Formula; Space group; Functional; Computed band gap [eV]
CuGaSn; F-43m, cubic; DFT (r2SCAN); 0.00